{"compound": "Hf2TlC MAX phase(10-10) surface", "system": "14.3 Å thick", "method": "HSE06", "remark": "doubtful: it includes the strain energy of another functional's geometry", "surface formation energy [J/m2]": 2.47}
{"compound": "Y3PdZn2(110) surface", "space_group": "P4/mmm", "system": "5.0 Å thick", "method": "optB88-vdW", "remark": "doubtful: it includes the strain energy of another functional's geometry", "surface formation energy [J/m2]": 1.24}
{"compound": "Pd2CuIn", "space_group": "I4/mmm", "system": "(100) surface, 4.1 Å film", "method": "optB88-vdW", "remark": "doubtful: it includes the strain energy of another functional's geometry", "surface formation energy [J/m2]": 1.37}
{"compound": "VPt4Pd2", "space_group": "C2/m", "system": "(110) surface, 10.5 Å film", "method": "PBEsol", "surface formation energy [J/m2]": 2.27}
{"compound": "Hf2MoPd(110) surface", "space_group": "P4/mmm", "system": "9.3 Å thick", "method": "LDA", "remark": "doubtful: it includes the strain energy of another functional's geometry", "surface formation energy [J/m2]": 2.33}
{"compound": "Ba2MgAu(110) surface", "space_group": "P4/mmm", "system": "5.7 Å thick", "method": "PBEsol", "surface formation energy [J/m2]": 0.41}
{"compound": "AgCu3", "space_group": "P4/mmm", "system": "(110) surface, 5.7 Å film", "method": "r2SCAN", "surface formation energy [J/m2]": 1.42}
{"compound": "Al3BNP3(010) surface", "space_group": "Cm", "system": "8.7 Å thick", "method": "PET-OMAD-S+D3(BJ) (machine-learned potential)", "surface formation energy [J/m2]": 0.97}
{"compound": "CaMgYZn(110) surface", "space_group": "F-43m", "system": "5.2 Å thick", "method": "HSE06", "remark": "doubtful: it includes the strain energy of another functional's geometry", "surface formation energy [J/m2]": 0.68}
{"compound": "Ba2H3I(11-20) surface", "space_group": "P-3m1", "system": "8.9 Å thick", "method": "PBEsol", "surface formation energy [J/m2]": 0.41}
{"compound": "La2AsSe(110) surface", "space_group": "P4/mmm", "system": "6.1 Å thick", "method": "PET-MAD-S 1.6 (machine-learned potential)", "surface formation energy [J/m2]": 0.67}
{"compound": "ordered Cs0.2Rb0.8F(010) surface", "space_group": "C2/m", "system": "8.0 Å thick", "method": "MACE-MPA-0 (machine-learned potential)", "surface formation energy [J/m2]": 0.34}
{"compound": "Na3ScBr6(0001) surface", "space_group": "P-31c", "system": "12.9 Å thick", "method": "CHGNet 0.3.0 (machine-learned potential)", "surface formation energy [J/m2]": 0.04}
{"compound": "LaO3(001) surface", "space_group": "Cmcm", "system": "10.4 Å thick", "method": "PBEsol", "surface formation energy [J/m2]": 0.69}
{"compound": "Na4BaAs2(10-11) surface", "space_group": "R-3m", "system": "12.8 Å thick", "method": "r2SCAN", "surface formation energy [J/m2]": 0.44}
{"compound": "MgPtCuIn", "space_group": "F-43m", "system": "(110) surface, 11.2 Å film", "method": "HSE06", "remark": "doubtful: it includes the strain energy of another functional's geometry", "surface formation energy [J/m2]": 1.03}
{"compound": "CaNbRh2", "space_group": "P4/mmm", "system": "(110) surface, 4.4 Å film", "method": "PBEsol", "surface formation energy [J/m2]": 1.40}
{"compound": "Mn2Fe5Co(11-20) surface", "space_group": "P3m1", "system": "6.1 Å thick", "method": "MACE-MPA-0 (machine-learned potential)", "surface formation energy [J/m2]": 2.57}
{"compound": "ZrPd2O6(11-20) surface", "space_group": "P-31m", "system": "10.2 Å thick", "method": "PBEsol", "surface formation energy [J/m2]": 1.66}
{"compound": "Pd2Cu3Ga8(010) surface", "space_group": "Cmmm", "system": "6.1 Å thick", "method": "PBEsol", "surface formation energy [J/m2]": 1.32}
{"compound": "Y2IrNi(010) surface", "space_group": "P2_1/m", "system": "8.1 Å thick", "method": "PBEsol", "surface formation energy [J/m2]": 1.56}
{"compound": "gamma-zirconium monohydride(101) surface", "system": "10.8 Å thick", "method": "PBEsol", "surface formation energy [J/m2]": 1.68}
{"compound": "Fe4Pd4Ni5", "space_group": "I4/m", "system": "(100) surface, 9.4 Å film", "method": "PBEsol", "surface formation energy [J/m2]": 2.26}
{"compound": "La3Ni3Ge2(110) surface", "space_group": "Cmcm", "system": "7.8 Å thick", "method": "HISS", "remark": "doubtful: it includes the strain energy of another functional's geometry", "surface formation energy [J/m2]": 1.14}
{"compound": "Sc3As2(010) surface", "space_group": "Pnma", "system": "5.8 Å thick", "method": "HISS", "remark": "doubtful: it includes the strain energy of another functional's geometry", "surface formation energy [J/m2]": 1.55}
{"compound": "VNi2Zn(110) surface", "space_group": "P4/mmm", "system": "5.4 Å thick", "method": "mBEEF", "remark": "doubtful: it includes the strain energy of another functional's geometry", "surface formation energy [J/m2]": 2.23}
{"compound": "SrZnOTe", "space_group": "P63mc", "system": "(11-20) surface, 10.4 Å film", "method": "N12", "remark": "doubtful: it includes the strain energy of another functional's geometry", "surface formation energy [J/m2]": 0.37}
{"compound": "CaZnGa3(100) surface", "space_group": "I-4m2", "system": "8.3 Å thick", "method": "TM", "remark": "doubtful: it includes the strain energy of another functional's geometry", "surface formation energy [J/m2]": 1.13}
{"compound": "ordered Ca2NBr0.5I0.5(11-20) surface", "space_group": "R-3m", "system": "3.7 Å thick", "method": "r2SCAN+rVV10+SOC", "remark": "doubtful: it includes the strain energy of another functional's geometry", "surface formation energy [J/m2]": 0.64}
{"compound": "NbPd7(100) surface", "space_group": "I4/mmm", "system": "7.8 Å thick", "method": "vdW-DF3-opt1", "remark": "doubtful: it includes the strain energy of another functional's geometry", "surface formation energy [J/m2]": 2.12}
{"compound": "Rb2YScS4(11-20) surface", "space_group": "P-3m1", "system": "7.8 Å thick", "method": "HSE06", "surface formation energy [J/m2]": 0.50}
{"compound": "InAl5(110) surface", "space_group": "P4/mmm", "system": "4.2 Å thick", "method": "GAM", "surface formation energy [J/m2]": 1.49}